PBEsol on HSE06 geometries run on monoclinic hafnium oxide [#14], Agᵢ defect, charge +2, spin 1/2, about Ci symmetry, nucleus: Hf with 7 O at 2.04 to 2.22 Å, 2.99 Å from the atom with the most spin, mean of 2 alike (remark: hardly checked against measurements for such a metal; the isotropic part lacks core polarization) finished: ¹⁷⁷Hf isotropic hyperfine parameter a_iso = -5.46 MHz, ¹⁷⁷Hf anisotropic hyperfine parameter b (A∥ = a + 2b) = -0.20 MHz